DD-r2SCAN run on cubic boron nitride, B vacancy complexed with a substitutional C impurity at the N site, lowest-energy configuration for each charge state (remark: not checked against measurements) finished: relaxation volume (charge 0) = 2.5 Å³, slope of the formation energy with tensile biaxial strain in the (001) plane (charge 0) = -99 meV/%, slope of the formation energy with tensile strain under uniaxial stress along [110] (charge 0, minimum over orientations) = -81 meV/%, slope of the formation energy with tensile strain under uniaxial stress along [110] (charge 0, maximum over orientations) = -19 meV/%